zinc-blende gallium(III) antimonide(110) surface, t_film = 8.6 Å by DFT-LDA -> mean distance to the nearest neighbour 2.614 Å, distance between the film's outermost nuclei 7.009 Å, shortest distance between two atoms 2.602 Å
Co2 Si2 Ti1 V1(010) surface (#11), t_film = 3.6 Å by GGA-PBEsol -> density of states within about 0.2 eV of the Fermi level 0.929 states/eV per atom
ordered Cd0.75Zn0.25Te0.5Se0.5 (#35) by SevenNet-0 (machine-learned potential) -> volume 31.3 Å³/atom
wurtzite tin monocarbide(10-10) surface (#186), slab thickness 15.4 Å, H-passivated by GGA-PBEsol -> electron affinity 2.92 eV